Computed values

1. Rh2Si [Pnma, orthorhombic], Co2Si-type, b < a < c, uniaxial tension along [100], all other stress components relaxed: DFT (r2SCAN) Young's modulus (at small strain) 94 GPa